O adsorbed at 12.5 per nm² on Ge(100)-(2×1) with one Cl terminating each dimer atom (1.28 nm² surface cell) was studied in r2SCAN+rVV10 (remark: a rebuilt layer, which a real surface needn't reach; from a provisional projection), where its pre-modification mean ICOHP of the Ge-Ge back bonds that survive, at surface Ge that becomes bonded to 2 added O equals -5.11 eV and its final-state average ICOHP of the unbroken back bonds to Ge of surface Ge atoms having 2 added O neighbours equals -5.40 eV.

the reaction Al(MeCp)I* → Al(MeCp)* + I* on Al-terminated D023-ZrAl3(110) was studied in optB88-vdW//rev-vdW-DF2 (remark: the same calculation in rev-vdW-DF2 missed its lab check; no saddle was found on the path), where its maximum energy along the proposed reaction path, relative to the adsorbed reactant equals 0.00 eV.

Within r2SCAN on r2SCAN+rVV10 geometries, a Cl atom (bonded to Si) of intact adsorbed SiH3Cl on pristine molybdenum (110) substrate (surface coverage 0.89 nm⁻²) (remark: at best metastable, as a reacted form is lower) is found to have a ground-state partial charge on Cl from Bader analysis of -0.74 e, a Q_Bader of Cl (final state, incl. core-hole charge) of -0.05 e and a Bader electrons gained by the adsorbate upon core-hole creation (overestimates the charge transfer) of 0.60.

A surface O atom (bonded to 2 Hf, and to Si of the adsorbate; 0.1 Å above the adsorbate-free surface's top heavy atom) beside the adsorbed product of the step SiH(NMe2)3 → SiH(NMe2)2* + NMe2* on bare monoclinic HfO2(-111) (coverage 0.76 per nm²) was studied in r2SCAN+rVV10 (remark: the product may have lower forms), where its smallest bonded O–Hf distance equals 2.18 Å, its O-Hf bond length (max) equals 2.28 Å and its distance from surface O to the bonded Si atom of the adsorbate equals 1.61 Å.

Within HSE06-D3(BJ)//r2SCAN+rVV10 with a CCSD(T) cluster correction, the reaction O-MoCl4* + iPrOH → O-MoCl3(OiPr)* + HCl (co-reactant's ligand exchange; following O-H* + MoCl5 → O-MoCl4* + HCl; the grafted Mo is bonded to one O of the surface) on α-cristobalite SiO2(101) with 4.9 single silanols per nm² (1.63 nm² cell) (remark: r2SCAN+rVV10 missed its lab check on barriers; the path ends above the lowest product, and the step's own rise may be far lower) is found to have a max(Ej − Ei) over all states i and later states j of the reaction path, including the desorbed state of 1.15 eV.

Within HSE06, Mn on Ga's site next to S on N's site in wurtzite GaN (P63mc) (charge +1, spin 2, about Cs symmetry, nucleus: Ga with 4 N at 1.94 to 1.98 Å, 3.13 Å from the atom with the most spin, mean of 2 alike) (remark: the sign means little, as η is near 1) is found to have a ⁶⁹Ga quadrupolar coupling constant CQ of 8.13 MHz and an asymmetry parameter η of 0.92.

Within PBE0-D3(BJ)//ωB97X-D3(BJ), the gas-phase ligand-exchange reaction Si(OCH3)4 + SiH3N(CH3)2 → Si(N(CH3)2)(OCH3)3 + SiH3OCH3 (remark: not checked against measurements) is found to have a TS enthalpy at 298 K relative to separated reactants (singlet pathway, step 1 of 2) of 37.7 kJ mol⁻¹.

Within PBEsol on r2SCAN+rVV10 geometries, a shorted capacitor of polar (Pca21) Hf0.5Zr0.5O2 (001) between RuAl(110) electrodes (8 cation planes thick, ordered alloy, CsCl-type RuAl strained to fit the film, abrupt single-domain model, polarization counted from cubic fluorite, with 1/2 O removed for each outermost cation at its top interface) (remark: not checked against measurements; such voltages were far off in lab checks, mostly with the wrong sign) is found to have a built-in bias from the top-minus-bottom electron barrier difference at zero electric displacement of -0.19 V.